Calculated properties

Q: What does PW6B95-D3(BJ)//ωB97X-D3(BJ) give for gaseous Rh(NH2)2F4 (remark: the doublet is spin-contaminated, so the true gap may be twice this)?
A: The E(S = 1/2) − E(S = 3/2) is 41.0 kJ/mol.